First-principles data

DFT-PBE predicts that Al1 N4 Sc2 Y1 (P2/m) has a conduction-band effective mass of 0.21 m₀.